Calculated properties

formula & case & functional & remark & maximum depth d_max of Kr below the topmost host atom (negative above it) [Å] & distance of closest approach between the projectile and any Si atom [Å] & max. recoil energy (target Si atoms) [eV] \\
\hline
bare Si(100), with buckled dimers (p(2×2)) & one impact of a neutral 25 eV Kr atom, incident along the normal, aimed at a point 0.1 Å from the highest Si atom, on a line that passes 0.10 Å from Si at the top and 1.82 Å from Si 1.4 Å below the top, slab at 0 K & r²SCAN molecular dynamics & one trajectory, not a mean & 1.55 & 1.80 & 13.22 \\